Simulation summary

| formula | space group | system | functional | remark | result |
|---|---|---|---|---|---|
| ZnInGaO4 | R3m | As on Ga's site, ordered model, neutral | PBEsol (partly with r2SCAN force constants) + T-matrix | not checked against measurements; the real, disordered material conducts heat much less well | lowest-lying phonon scattering resonance frequency, phase-shift derived, sharp or broad 2.2 THz |
| HfO₂ (amorphous, 6.7 surface OH per nm²) | - | O atom (bonded to H and C, and to Hf of the surface) of intact adsorbed tBuOH, adsorbed at a surface density of 0.84 × 10¹⁴ per cm² | r2SCAN ΔSCF on r2SCAN+rVV10 geometries | its lab check passed, but had no case like this; one small patch, and a learned potential made the glass | O 1s binding energy (referenced to the vacuum level of the adsorbate-free surface, calibrated to one measured line) 537.97 eV; O 1s binding energy shift relative to the substrate peak 3.63 eV; initial-state part of BE(O 1s) − BE(substrate O 1s) 2.24 eV; O 1s XPS shift due to final-state effects, measured from the substrate's own peak 1.39 eV |